Simulation summary

crystal  space group  case  experiment  theory  result
Cr2WTaC4  C2/m, monoclinic  -  -  PET-OMat-S (machine-learned potential)  shear modulus (VRH average) 139.3 GPa; E_VRH 350.8 GPa; Poisson's ratio (Hill) 0.260; polycrystalline P-wave velocity 6.290 km s⁻¹; transverse elastic wave velocity in the polycrystal 3.584 km s⁻¹; θD from elastic constants 552.4 K
PbGe2Si5  Pmm2, orthorhombic  P = 2 GPa  -  DFT (PBEsol)  theoretical bandgap energy 0.00 eV
aluminum antimonide (AlSb)  -  -  electron mass = 0.3 m_e (mean value)  DFT (PBEsol)  electron band mass 0.32 m₀
In2Cu2Ca2Ba  R-3m, rhombohedral  -  -  DFT (r2SCAN)  formation energy from the elements -0.27 eV/atom
CdPt8  I4/mmm, tetragonal  -  -  GFN1-xTB (tight binding)  lowest q = 0 optical phonon frequency ν_opt (minus sign if imaginary) 42.26 1/cm
TiZr3As4  P3m1, trigonal  P = 5 GPa  -  PET-OMAD-S (machine-learned potential)  average volume per atom 18.4 Å³/atom
anti-Ruddlesden–Popper Bi2Ca4O  -  ε_[100] = +1.5%, uniaxial  -  LAK  electron band mass 0.23 m₀
Zr3Se2  I4/mmm  at 3 GPa  -  r2SCAN+D3(BJ)-ATM  theoretical bandgap energy 0.00 eV